formula; system; functional; remark; Fermi level position above the In₀.₅Ga₀.₅As VBM where the stable charge state changes between -1 and -3 [eV]
As dangling bond backed by one each of As, Ga and In, with an O atom added, near the interface of Al₂O₃ on As-terminated In₀.₅Ga₀.₅As(001); 0.9 Å below the upper Al₂O₃/As-terminated In₀.₅Ga₀.₅As(001) interface (interface 1), in the In₀.₅Ga₀.₅As; HSE06; "one site in one model; a lower structure may be missing; the passivant also bonds to other atoms; the passivant doesn't stay bonded at the defect; the defect moves or rebonds away from this site; this method missed its lab check"; 0.43